## carbon diffusion in the Rh lattice
rev-vdW-DF2 results
remark: the same calculation in r2SCAN missed its lab check
diffusion barrier of interstitial C: 1.65 eV